DFT results

When Ba3Al deposited on a-HfSiO4 is calculated with r2SCAN (remark: a learned potential made the glass), the vacuum work function of the separated metal slab is 2.28 eV.